First-principles data

1. Ga vacancy decorated with 3 H atoms near the Al2O3/GaN(0001) interface, 0.8 Å into the GaN from interface 1, the Ga face, (0001), of GaN against Al2O3: r²SCAN (remark: one site in one model; this method missed its lab check) N-H bond length (charge state 0) 1.015 Å, harmonic N-H stretch wavenumber (charge state 0) 3506 cm-1, anharmonic N-H stretch wavenumber (charge state 0) 3359 cm-1, harmonic N-D stretch wavenumber (charge state 0) 2562 cm-1, anharmonic N-D stretch wavenumber (charge state 0) 2483 cm-1